PdIn2 [Fm-3m], (1 1 1) surface | r2SCAN meta-GGA | specific surface energy 0.82 J/m2
19H-silicon carbide, (10-11) surface | r2SCAN meta-GGA | specific surface energy 3.40 J/m2; vs experiment: SiC (phase not stated): mean surface energy 2.8 J/m² (ceramic)
CaHPO4 [P1], (001) surface | r2SCAN meta-GGA | specific surface energy 0.50 J/m2
Sc3Co8Sn [R3m], (0001) surface | r2SCAN meta-GGA | specific surface energy 1.68 J/m2
wurtzite boron phosphide [P6_3mc], (10-10) surface | r2SCAN meta-GGA | specific surface energy 1.59 J/m2
YReFe11 [Imm2], (0 1 0) surface | r2SCAN meta-GGA | specific surface energy 2.35 J/m2
Li2CaSiSe4 [I-42m], (1 0 0) surface | r2SCAN meta-GGA | specific surface energy 0.32 J/m2
Mg2InSbN4 [Pmn2_1], (1 1 0) surface | r2SCAN meta-GGA | specific surface energy 1.42 J/m2
FeCo10B3 [Fm-3m], (1 0 0) surface | r2SCAN meta-GGA | specific surface energy 2.72 J/m2
Ca4AsCl5 [C2/m], (2 0 -1) surface | r2SCAN meta-GGA | specific surface energy 0.31 J/m2
C7H2N2S2F3 [P-1], (011) surface | r2SCAN+rVV10 | specific surface energy 0.14 J/m2
Fe6Al2B [Fm-3m], (1 1 0) surface | r2SCAN meta-GGA | specific surface energy 2.21 J/m2
double perovskite NaLa2RuO6, (0 0 1) surface | r2SCAN meta-GGA (remark: may be polar) | specific surface energy 1.29 J/m2
NbAs [I41md], (114) surface | r2SCAN meta-GGA | specific surface energy 2.05 J/m2
ZrCuGa [P63/mmc], (0001) surface | r2SCAN meta-GGA | specific surface energy 1.85 J/m2
Ti6PdIn [Pm-3], (2 0 1) surface | r2SCAN meta-GGA | specific surface energy 1.93 J/m2
MnNi3 [I4/mmm], (116) surface | r2SCAN meta-GGA | specific surface energy 2.30 J/m2
magnesite (magnesium carbonate), (10-14) surface | r2SCAN meta-GGA | specific surface energy 0.63 J/m2
lead scandium antimonate [Imm2], (0 1 0) surface | r2SCAN meta-GGA | specific surface energy 0.96 J/m2
Sr2AuN [Cmcm], (0 0 1) surface | r2SCAN meta-GGA | specific surface energy 0.51 J/m2
Ba3NiSb2O9 [P-3m1], (11-21) surface | r2SCAN meta-GGA | specific surface energy 1.10 J/m2
L21 ScAu2Al, (3 3 1) surface | r2SCAN meta-GGA | specific surface energy 1.16 J/m2
akimotoite (magnesium metasilicate), (10-10) surface | r2SCAN meta-GGA | specific surface energy 1.41 J/m2
Cd2Ge2Sb3N [C2], (1 1 0) surface | DFT (PBEsol) (remark: perhaps lowered by a distortion) | specific surface energy 0.46 J/m2